{"compound": "TiV₂Ru", "space_group": "F4̄3m, #216", "system": "(110) surface, 4.2 Å slab", "method": "PET-OMAD-S (machine-learned potential)", "surface energy per unit area [J m-2]": 2.4}
{"compound": "AgCu₇", "space_group": "P2/m, #10", "method": "PBEsol", "mean atomic volume [A^3/atom]": 12}
{"compound": "Ta₄NbMo₃", "space_group": "Pmmm, #47", "system": "Vac_{Nb}⁰, 32 atoms/cell", "method": "r²SCAN", "electronic DOS in a window of about ±0.4 eV centered on the Fermi energy [states/eV per atom]": 0.924}
{"compound": "Zr₅Ru₄Ni", "space_group": "P4/mmm, #123", "method": "HISS", "electronic DOS in a window of about ±0.2 eV centered on the Fermi energy [states/eV per atom]": 0.469}
{"compound": "La₂MoO₅", "space_group": "I4/m, #87", "method": "HSE06", "calculated largest E_g near the Fermi energy [eV]": 1.402, "calculated energy gap between occupied and unoccupied states [eV]": 1.311, "largest local magnetic moment (spin contribution) [μ_B]": 0.385}
{"compound": "YSc₂S₃", "space_group": "P3̄m1, #164", "method": "PBEsol", "electronic DOS in a window of about ±0.4 eV centered on the Fermi energy [states/eV per atom]": 0.493}
{"compound": "Ti₆PdAu", "space_group": "Pm3̄, #200", "system": "Vac_{Pd}⁰, supercell size: 32 atoms, reference: pure elements", "method": "PBEsol", "energy of formation [eV]": 4.2}
{"compound": "rock-salt CdS", "space_group": "Fm-3m", "system": "Gd substituting for Cd, 1 in 16", "expt.": "undoped CdS (wurtzite, zincblende): band gap 2.42 eV (300 K, direct)", "method": "HSE06", "calculated largest E_g near the Fermi energy [eV]": 1.180, "calculated energy gap between occupied and unoccupied states [eV]": 0.000}
{"compound": "W₂Cr", "space_group": "Cmcm, #63", "system": "(001) surface, 10.9 Å slab", "method": "LDA", "electronic DOS in a window of about ±0.2 eV centered on the Fermi energy [states/eV per atom]": 0.840}
{"compound": "Li₅CuO₄", "space_group": "C2/m, #12", "system": "Vac_{Li}⁰ (site 2 of 3), 40 atoms/cell", "method": "r²SCAN", "total spin magnetic moment of the cell [μ_B]": 1, "largest local magnetic moment (spin contribution) [μ_B]": 0.193}
{"compound": "Cs₃SO₄F", "space_group": "P4̄3m, #215", "system": "Se_{F}, 1-in-4 replacement", "method": "LDA", "total spin magnetic moment of the cell [μ_B]": 1}
{"compound": "ordered Hf₂Ir₂CoNiAl₁.₅Ga₀.₅", "space_group": "Fmm2, #42", "method": "r²SCAN", "remark": "doubtful: it includes the strain energy of another functional's geometry", "energy of mixing ΔE_mix (reference states: Hf₂Ir₂CoNiAl₂ and Hf₂Ir₂CoNiGa₂, both in space group P4̄m2) [meV per atom]": -1.472}
{"compound": "Mn2PtNi9", "space_group": "Cmmm", "system": "neutral Pt-on-Ni antisite (site 4 of 4), 24-atom cell", "method": "HSE03", "electronic DOS in a window of about ±0.4 eV centered on the Fermi energy [states/eV per atom]": 0.351, "spin polarization near the Fermi level [%]": -35.51, "total spin magnetic moment of the cell [μ_B]": 31.24, "largest local magnetic moment (spin contribution) [μ_B]": 3.941}
{"compound": "Ca₃Ni₇Ge₂", "space_group": "R3̄m, #166", "method": "HSE06", "ΔE_f [eV/atom]": -0.3}
{"compound": "La3Pt2NiSn3", "space_group": "P-62m", "method": "PET-OMat-S (machine-learned potential)", "lowest optical phonon frequency at Γ (imaginary shown as negative) [cm⁻¹]": 63.72}
{"compound": "NiAu₂Zn", "space_group": "P4mm, #99", "method": "r²SCAN+rVV10", "ΔE_f [eV/atom]": -0.1}
{"compound": "Co₃Ir₃Cu₂Al₆", "space_group": "Pm, #6", "method": "r²SCAN", "remark": "doubtful", "energy of mixing ΔE_mix (reference states: Co₃CuAl₃ and Ir₃CuAl₃, both in space group R3m) [meV per atom]": -11.45}
{"compound": "Cs₃TeO₃F₃", "space_group": "R3, #146", "system": "Cl_{F}, 1-in-9 replacement", "method": "r²SCAN+D3(BJ)", "substitutional energy [eV]": 2.0}
{"compound": "Pd₂Te₃", "space_group": "R3̄m, #166", "system": "Vac_{Pd}⁰, 35 atoms/cell", "method": "r²SCAN", "avg. 1NN radial relaxation around the defect (+ outward, − inward) [Å]": 0.146, "maximum displacement of a host atom from its unrelaxed position [Å]": 0.173}
{"compound": "ScZrPd4Ga2", "space_group": "P-6m2", "system": "neutral Zr vacancy, 32-atom cell", "method": "HSE06", "electronic DOS in a window of about ±0.4 eV centered on the Fermi energy [states/eV per atom]": 0.465}
{"compound": "CaPdF₄", "space_group": "I4/mcm, #140", "system": "Sr_{Ca}, 1-in-4 replacement", "method": "HSE06", "remark": "doubtful", "calculated largest E_g near the Fermi energy [eV]": 3.432}
{"compound": "CaPtSn", "space_group": "P31m, #157", "system": "Vac_{Pt}⁰ (next to 6 Ca and 3 Sn), supercell size: 27 atoms, reference: pure elements", "method": "LDA", "remark": "doubtful: it includes the strain energy of another functional's geometry", "energy of formation [eV]": 1.7}
{"compound": "Cs₂Rb₂OBr₂", "space_group": "I4/mmm, #139", "system": "Vac_{Br}⁰, 35 atoms/cell", "method": "r²SCAN", "avg. 1NN radial relaxation around the defect (+ outward, − inward) [Å]": 0.058, "maximum displacement of a host atom from its unrelaxed position [Å]": 0.117}
{"compound": "HfZr₂C₂N", "space_group": "P3m1, #156", "system": "Oᵢ⁰, supercell size: 24 atoms, reference: pure elements", "method": "HSE06", "remark": "doubtful: it includes the strain energy of another functional's geometry", "energy of formation [eV]": 0.1}